Simulation summary

Mg2Ag6Ga (space group P42/mnm, tetragonal) was studied in LDA, where its net moment equals 0.00 μB per atom. VIr2 (space group P-3m1, trigonal) was studied in r2SCAN, where its density equals 17.24 g/cm³, its energy above competing phases equals 436 meV/atom, its cohesive energy equals 6.44 eV/atom and its states at Fermi level equals 0.85 per eV per atom.